Compound; Symmetry; System; Theory; Remark; Result
molybdenum (321) surface with adsorbed HCOO; -; cell cross-section 1.11 nm^2; optB88-vdW//rev-vdW-DF2; "at best metastable in rev-vdW-DF2; a forced packing, past saturation"; mean formation energy per adsorbate at 13.5 per nm², referenced to H2O(g), CH4(g) and H2(g) 1.10 eV
Al7BN8; No. 8; Zn dopant on an Al site (Zn_Al), at the 4b lattice site of an ordered alloy, with 4 nitrogen neighbours averaging 1.90 Å from the site, atoms exchanged with the pure elemental phases; hybrid DFT (HSE06); not checked against measurements; "midgap formation energy 3.11 eV; equilibrium charge state for a mid-gap Fermi level -1 e; formation energy in the +3 charge state with the Fermi level at the valence band maximum 2.09 eV; formation energy in the +2 charge state with the Fermi level at the valence band maximum 2.11 eV; formation energy in the -1 charge state with the Fermi level at the valence band maximum 5.63 eV"
free pair of neutral vanadium and hafnium atoms; -; lowest electronic state found, relative to the separated-atom limit; scalar-relativistic MP2; "not checked against measurements; lacks spin-orbit coupling, which matters here"; "interaction potential at an internuclear distance of 1 Å 117.3 eV; interaction potential at an internuclear distance of 1.1 Å 68.90 eV"
amorphous In-Ga-O with In:Ga = 1:1; -; "In atom (bonded to 5 O and 1 H; to 6 O without the defect; 1.95 Å from the defect) at an O vacancy holding two H (charge +2; as one H on metal and a hydroxyl; the missing O was bonded to 1 In and 2 Ga; nearest metals In at 2.0 Å, Ga at 2.2 Å, Ga at 2.2 Å, Ga at 3.2 Å and In at 3.3 Å)"; LAK on r2SCAN geometries; "such values missed their lab check, which had only other elements; a learned potential made the glass; the structure isn't a minimum in HSE06"; ¹¹⁵In nuclear quadrupole coupling constant (C_Q) 135 MHz
CHCCHCCH(ads) → CHCCHCC(ads) + H(ads) on the Ru(0001) surface; -; -; r2SCAN+rVV10//rev-vdW-DF2; the same calculation in rev-vdW-DF2 missed its lab check; activation energy from the adsorbed reactant 0.86 eV
antipolar orthorhombic (Pbca) Hf0.5Zr0.5O2 with Si on 6.25% of the cation sites; -; clamped to the polar phase's (001) plane at 0% biaxial strain, in its own lowest orientation, one quasi-random Hf15Zr15Si2O64 cell; DFT (LDA); not checked against measurements; "pseudocubic short-axis length 4.972 angstrom; intermediate pseudocubic lattice constant 4.979 angstrom; length of the longest pseudocubic cell edge 5.227 angstrom"
Cu adatom on the Al/Cu-terminated (100) surface of C2/m CuAl; -; β = 125° unit cell, ideal cut with the energetically most stable termination; DFT (r2SCAN); "this method missed its lab check on pure metals' adatoms; a lower path may exist; a lower form of the defect may exist; this ideal face wouldn't be stable in equilibrium"; "hopping barrier across [0-10] 1.23 eV; E_a of diffusion ⊥ [0-10], formation energy included, stoichiometric crystal at 300 °C 2.07 eV"
Rh(111) with adsorbed Co(CO)3(NO) and no other surface species or termination layer; -; adsorbed as the whole molecule, 1.01 per square nanometre; vdW-DF2; at best metastable, as a reacted form is lower in r2SCAN+rVV10; minimum C-Rh distance between adsorbate C and surface Rh 1.94 angstrom